Simulation summary

When B1 Se1 in No. 164 is calculated with r²SCAN+rVV10, the ΔE(VB1–VB2) is 0.92 eV.